Simulation summary

Within RPBE on rescaled r2SCAN geometries, the substitutional-interstitial Ru-H pair (Ru on the Al site) in aluminum (Al) (Fm-3m, no. 225) (108-site supercell, 1.72 Å apart, sharing no host neighbours, H beside 3 Al) (remark: not checked against measurements; takes r2SCAN's k-mesh correction, which is too large for this functional) is found to have a binding energy (positive for attraction) of -0.042 eV.
one N atom replacing one O atom in amorphous In-Ga oxide (In:Ga atomic ratio 2:1) (at an O site originally bonded to In at 2.12 Å, In at 2.15 Å, In at 2.24 Å, In at 2.26 Å) was studied in HSE06 (relaxed in HSE06) (remark: a learned potential made the glass; not checked against measurements, and a related check on crystals missed; one site in one model), where its correlation energy U equals -0.47 eV.